Simulation summary

* H3O⁺-mediated Si–O bond hydrolysis in Si(OSiH3)F2–OSiH3 (SiO2 cluster model) in aqueous solution, 1 M etchant, 3 more waters treated explicitly, associative channel: PBE0-D3(BJ)/SMD//B3LYP-D4 (remark: this method missed its lab check; probably too high, as the hydronium must stay beside the bond) Gibbs free energy change at 25 °C from the isolated reactants to the third transition state (transfer of hydrogen) 77.8 kJ mol⁻¹, G(INT4, adduct) − G(separated reactants) at 25 °C 75.5 kJ mol⁻¹, relative free energy ΔG of the adduct IM5 at 25 °C (separated reactants taken as zero) 72.9 kJ mol⁻¹, ΔG(TS4) vs. separated reactants (Si–O cleavage, 25 °C) 80.3 kJ mol⁻¹, ΔG(separated reactants → product complex) at 25 °C 51.6 kJ mol⁻¹
* H3PO4-aided aqueous reaction of water with the SiO2 model cluster Si(OH)3-OSiH3 that breaks the Si–O bond, 1 M etchant, 3 more waters treated explicitly, associative channel: r2SCAN-D4/SMD//B3LYP-D4 (remark: this method missed its lab check; in ωB97M-V/SMD it lies below a neighboring minimum, so is no barrier from that side) Gibbs free energy change at 25 °C from the isolated reactants to the third transition state (transfer of hydrogen) 62.1 kJ mol⁻¹, ΔG(TS4) vs. separated reactants (Si–O cleavage, 25 °C) 73.4 kJ mol⁻¹
* reaction in water of the OH⁻ anion with the silicon nitride model compound Si(NH2)2(OH)-NHSiH3 to break the Si–N bond, 1 M etchant, 3 more waters treated explicitly, associative channel: LC-ωPBE-D3(BJ)/SMD//B3LYP-D4 (remark: this method missed its lab check; in ωB97M-V/SMD it lies below a neighboring minimum, so is no barrier from that side) Gibbs free energy of TS3 (Si-N bond cleavage) relative to the separated reactants at 25 °C 59.2 kJ mol⁻¹
* Ga–P bond cleavage in GaCl2(H2O)-PH2 (a cluster model of GaP) by HF in aqueous solution, with 3 extra explicit water molecules and 1 M etchant, route where the new group first attaches to the metal: PBE0-D3(BJ)/SMD//B3LYP-D4 (remark: this method missed its lab check; in ωB97M-V/SMD it lies below a neighboring minimum, so is no barrier from that side; includes the metal's uptake of water; the metal may hold too few waters) Gibbs free energy of TS3 (Ga-P bond cleavage) relative to the separated reactants at 25 °C 0.6 kJ mol⁻¹
* wet-etch step in which aqueous F⁻ breaks the Ge-Si bond of the SiGe cluster model GeH2(OH)-SiH3, 1 M etchant, 3 more waters treated explicitly, associative channel: ωB97M-V/SMD//B3LYP-D4 (remark: this method missed its lab check; no saddle was found, so a constrained structure stands in for it; in ωB97M-V/SMD it lies below a neighboring minimum, so is no barrier from that side) G_rel of the 3rd TS (Ge-O bond-forming step, T = 25 °C, zero at separated reactants) 130.0 kJ mol⁻¹
* Si-N bond breaking by H2O (aqueous, Si3N4 cluster model Si(NH2)F2-NHSiH3), associative mechanism, in pure water, 3 extra water molecules treated explicitly: ωB97M-V/C-PCM//B3LYP-D4 (remark: this method missed its lab check; in ωB97M-V/SMD it lies below a neighboring minimum, so is no barrier from that side) relative free energy of TS3 (2 H transfers, 25 °C, isolated reactants = 0) 39.4 kJ mol⁻¹
* rupture of the Si–O linkage of Si(OH)F2-OSiH3 (a molecular model of SiO2) on attack by HF together with CH3COOH in water, reactants plus 3 explicit H2O, preformed etchant complex conc. 1 M, associative mechanism: PBE0-D3(BJ)/SMD//B3LYP-D4 (remark: this method missed its lab check; no saddle was found, so a constrained structure stands in for it; in ωB97M-V/SMD it lies below a neighboring minimum, so is no barrier from that side) Gibbs free energy of TS3 (Si-O bond cleavage) relative to the separated reactants at 25 °C 22.1 kJ mol⁻¹
* the aqueous cleavage of the Si-Si bond of SiH(SiH3)(OH)-SiH3 (a cluster model of silicon) by F⁻, 3 further explicit waters, etchant at 1 mol/L, associative path: PBE0-D3(BJ)/SMD//B3LYP-D4 (remark: this method missed its lab check; in ωB97M-V/SMD it lies below a neighboring minimum, so is no barrier from that side) Gibbs free energy change at 25 °C from the isolated reactants to the third transition state (transfer of hydrogen) 51.0 kJ mol⁻¹
* Si–Si bond breaking by F⁻ attack on SiH2(OH)-SiF3 in water (cluster model for Si), 1 M etchant, 3 more waters treated explicitly, associative channel: ωB97M-V/C-PCM//B3LYP-D4 (remark: this method missed its lab check; no saddle was found, so a constrained structure stands in for it; in ωB97M-V/SMD it lies below a neighboring minimum, so is no barrier from that side) G_rel of the 3rd TS (Si-O bond-forming step, T = 25 °C, zero at separated reactants) -14.5 kJ mol⁻¹
* H2F3⁻-mediated Si–O bond scission in the SiO2 model cluster Si(OSiH3)F2-OSiH3 in water, 1 M etchant, 3 more waters treated explicitly, associative channel: r2SCAN-D4/SMD//B3LYP-D4 (remark: this method missed its lab check; in ωB97M-V/SMD it lies below a neighboring minimum, so is no barrier from that side) Gibbs free energy change at 25 °C from the isolated reactants to the third transition state (transfer of hydrogen) -13.1 kJ mol⁻¹
* the aqueous cleavage of the Si-O bond of SiF3-OSi(NH2)3 (a cluster model of silicon oxynitride) by water (helped by H3PO4), 3 further explicit waters, etchant at 1 mol/L, associative path: PBE0-D3(BJ)/SMD//B3LYP-D4 (remark: this method missed its lab check; in ωB97M-V/SMD it lies below a neighboring minimum, so is no barrier from that side) Gibbs free energy change at 25 °C from the isolated reactants to the third transition state (transfer of hydrogen) -28.4 kJ mol⁻¹, ΔG(TS4) vs. separated reactants (H transfer, 25 °C) -0.2 kJ mol⁻¹
* reaction of Ge(OH)2F–OGe(OH)3 (model compound for GeO2) with HF and the H3O⁺ ion that cleaves the Ge–O linkage in water, reactants plus 3 explicit H2O, preformed etchant complex conc. 1 M, associative mechanism: ωB97M-V/C-PCM//B3LYP-D4 (remark: this method missed its lab check; no saddle was found, so a constrained structure stands in for it) Gibbs free energy of TS3 (Ge-O bond cleavage) relative to the separated reactants at 25 °C 29.0 kJ mol⁻¹
* aqueous-phase reaction of HF, aided by H3O⁺, with the silicon nitride model compound Si(NHSiH3)(NH2)2-NHSiH3 to break the Si–N bond, reactants plus 3 explicit H2O, preformed etchant complex conc. 1 M, associative mechanism: ωB97M-V/SMD//B3LYP-D4 (remark: this method missed its lab check; in ωB97M-V/SMD it lies below a neighboring minimum, so is no barrier from that side) Gibbs free energy change at 25 °C from the isolated reactants to the third transition state (transfer of hydrogen) -65.9 kJ mol⁻¹
* Si-N cleavage reaction in the SiN_x wet etch by aqueous H3PO4 (model cluster Si(NH2)3-NHSi(OH)3), 1 M etchant, 3 more waters treated explicitly, associative channel: ωB97M-V/SMD//B3LYP-D4 (remark: this method missed its lab check; in ωB97M-V/SMD it lies below a neighboring minimum, so is no barrier from that side) Gibbs free energy change at 25 °C from the isolated reactants to the third transition state (transfer of hydrogen) -43.5 kJ mol⁻¹
* Si–Si bond scission by H2F3⁻ in water for the silicon model cluster Si(SiH3)2(OH)–SiH3, 1 M etchant, 3 more waters treated explicitly, associative channel: LC-ωPBE-D3(BJ)/SMD//B3LYP-D4 (remark: this method missed its lab check; in ωB97M-V/SMD it lies below a neighboring minimum, so is no barrier from that side) Gibbs energy ΔG at 25 °C of the third TS referenced to the separated reactants (Si–F bond formation accompanied by 5 hydrogen transfers) 87.0 kJ mol⁻¹
* Si-Si scission by HF(aq) (Si model cluster: Si(SiH3)(OH)F-SiH3), 1 M etchant, 3 more waters treated explicitly, associative channel: DLPNO-CCSD(T)/CBS//B3LYP-D4 plus ωB97M-V/SMD solvation (remark: this method missed its lab check; in ωB97M-V/SMD it lies below a neighboring minimum, so is no barrier from that side) Gibbs free energy change at 25 °C from the isolated reactants to the third transition state (transfer of hydrogen) 62.8 kJ mol⁻¹
* the aqueous cleavage of the Si-O bond of Si(OH)-O at a corner of the prism Si6O9, on the edge between its two triangles, whose other corners bear H (a cluster model of SiO2) by acid hydrolysis with H3O⁺, 3 further explicit waters, etchant at 1 mol/L, associative path: r2SCAN-D4/SMD//B3LYP-D4 (remark: this method missed its lab check; in ωB97M-V/SMD it lies below a neighboring minimum, so is no barrier from that side; probably too high, as the hydronium must stay beside the bond) ΔG(TS3, Si–O cleavage + H transfer) vs. separated reactants at 25 °C 96.9 kJ mol⁻¹
* Si–N bond cleavage in the silicon oxynitride cluster model Si(OSiH3)3-NHSiH3 by OH⁻ in aqueous solution, 1 M etchant, 3 more waters treated explicitly, associative channel: LC-ωPBE-D3(BJ)/SMD//B3LYP-D4 (remark: this method missed its lab check; in ωB97M-V/SMD it lies below a neighboring minimum, so is no barrier from that side) ΔG(TS3, Si–N cleavage + H transfer) vs. separated reactants at 25 °C 25.1 kJ mol⁻¹
* aqueous cleavage of the Ge-Ge bond of Ge(OH)2-Ge on an edge of a ten-atom cage cut from germanium and capped with H, as on a (100) face (a cluster model of germanium) by HF, 1 M etchant, 3 more waters treated explicitly, associative channel: PBE0-D3(BJ)/SMD//B3LYP-D4 (remark: this method missed its lab check; in ωB97M-V/SMD it lies below a neighboring minimum, so is no barrier from that side) Gibbs free energy change at 25 °C from the isolated reactants to the third transition state (transfer of hydrogen) 116.0 kJ mol⁻¹, ΔG(TS4) vs. separated reactants (H transfer, 25 °C) 117.5 kJ mol⁻¹
* H3PO4-aided aqueous reaction of water with the SiCN model cluster Si(NH2)3-NHSi(CH3)3 that breaks the Si–N bond, 1 M etchant, 3 more waters treated explicitly, associative channel: LC-ωPBE-D3(BJ)/SMD//B3LYP-D4 (remark: this method missed its lab check; in ωB97M-V/SMD it lies below a neighboring minimum, so is no barrier from that side) Gibbs free energy change at 25 °C from the isolated reactants to the third transition state (transfer of hydrogen) -67.9 kJ mol⁻¹
* water-induced Si–Si bond scission in the Si(SiH3)F2-SiH3 cluster model of silicon in aqueous solution, associative mechanism, in pure water, 3 extra water molecules treated explicitly: DLPNO-CCSD(T)/CBS//B3LYP-D4 plus ωB97M-V/SMD solvation (remark: this method missed its lab check; in ωB97M-V/SMD it lies below a neighboring minimum, so is no barrier from that side) relative free energy of TS3 (3 H transfers, 25 °C, isolated reactants = 0) 81.1 kJ mol⁻¹
* the aqueous cleavage of the Si-Si bond of SiH2(OH)-Si(OH)3 (a cluster model of silicon) by HF, 3 further explicit waters, etchant at 1 mol/L, associative path: r2SCAN-D4/SMD//B3LYP-D4 (remark: this method missed its lab check; in ωB97M-V/SMD it lies below a neighboring minimum, so is no barrier from that side) relative free energy of TS3 (3 H transfers, 25 °C, isolated reactants = 0) 59.9 kJ mol⁻¹
* the aqueous cleavage of the Si-N bond of Si(NHSiH3)(NH2)2-NHSiH3 (a cluster model of silicon nitride) by HF2⁻, 3 further explicit waters, etchant at 1 mol/L, associative path: PBE0-D3(BJ)/SMD//B3LYP-D4 (remark: this method missed its lab check; in ωB97M-V/SMD it lies below a neighboring minimum, so is no barrier from that side) Gibbs free energy change at 25 °C from the isolated reactants to the third transition state (transfer of hydrogen) 37.4 kJ mol⁻¹
* aqueous-phase HF2⁻ attack cleaving the Zr–N linkage of the Zr(OH)3-NHZr(OH)3 cluster representing an oxidized zirconium nitride surface, with 3 extra explicit water molecules and 1 M etchant, route where the new group first attaches to the metal: r2SCAN-D4/SMD//B3LYP-D4 (remark: this method missed its lab check; no saddle was found, so a constrained structure stands in for it; includes the metal's uptake of water; the metal may hold too few waters; forms with a further bridge, which can be much lower, were left out) Gibbs free energy of TS3 (Zr-N bond cleavage) relative to the separated reactants at 25 °C -142.6 kJ mol⁻¹